Simulation summary

When a Hg-on-S antisite defect in ordered Mg0.25Hg0.75S [P-43m] (defect formation energy minimized over growth conditions) is calculated with r2SCAN+rVV10 with HSE06 band edges, the energy of formation for net charge +2 with the electron chemical potential at the VBM is -0.79 eV, the energy of formation for net charge +1 with the electron chemical potential at the VBM is 0.56 eV and the energy of formation for net charge 0 with the electron chemical potential at the VBM is 1.92 eV.

When the (001) MoVGa2O6 surface [C2/c] (terminated by 3 O over Ga, from the bulk band edges) is calculated with HSE, the electron affinity is 2.96 eV.